First-principles data

[MS1] Ir2RhCu [P4mm]: V/N = 13.2 Å³ per atom
[r2SCAN meta-GGA] HgGa4P4Se [#160]: hole effective mass (harmonic mean over directions) = 0.317 m_e
[GGA-PBEsol] Sr4GeTeI2 [#10], +3% uniaxial deformation along [100]: V/N = 37.6 Å³ per atom
[HSE06 hybrid DFT] HfVS2Se2 [C2/m]: calculated E_gap = 0.00 eV